First-principles data

* hydrogen interstitial (H_i) in a-InGaZnO$_{4}$ quenched at a rate of 3 K/ps, 168-atom supercell, sample 5: DFT-HSE06 (remark: a learned potential made the glass; the activation energy is too high, to judge by measurements) long-range diffusion barrier relative to the most stable site, q = +1 1.15 eV